Computed values

| Compound | Symmetry | System | Functional | Result |
|---|---|---|---|---|
| rhombohedral RaBa23Bi15O61(NO3) | R3m, No. 160 | - | r2SCAN | net magnetization 0.00 μ_B/atom |
| hexagonal Y2CSe | P63/mmc, No. 194 | He interstitial (He_i) | r2SCAN | He–host binding energy for a single guest atom -1.57 eV; effective volume of one added helium atom 4.8 Å³; net cell magnetic moment change ΔM for one added He atom 0.00 μB |
| Cs2K5SbTe2 | I4/mmm | - | HSE06+D3 | E_f -0.93 eV atom⁻¹ |
| BSe | R-3m | - | r2SCAN+rVV10 | G-modulus 40 GPa; E-modulus 95 GPa |
| hexagonal KW4N6 | P-6m2, No. 187 | - | r2SCAN | E_f -0.51 eV atom⁻¹ |
| cubic As2S9 | I213, No. 199 | - | rev-vdW-DF2 | E_f 0.09 eV atom⁻¹ |
| trigonal Al5Si4C4N5 | P3m1, No. 156 | - | r2SCAN+rVV10 | bulk modulus 218 GPa |
| rhombohedral Ga2Ti4N3 | R-3m, No. 166 | - | r2SCAN | E_f -1.45 eV atom⁻¹ |
| Y2AlSi2 | Immm | (121) surface | r2SCAN | E_vac − EF 3.42 eV |
| orthorhombic BaAg2SiSe4 | I222, No. 23 | elements: metals | r2SCAN+rVV10 | energy cost of the most favourable interchange of two atoms of different species 1.23 eV |
| Al3SbTe6 | P-31c | - | r2SCAN+rVV10 | atomic volume 42.0 Å³/atom |
| rhombohedral SrLa2SnF4 | R-3m, No. 166 | - | r2SCAN | G-modulus 29 GPa; E-modulus 75 GPa |